{"compound": "ordered W0.5Mo0.5S2", "system": "nanosheet, ε = +1.5% along the shortest lattice translation, zero transverse strain", "method": "GGA-PBE", "electron affinity [eV]": 4.21}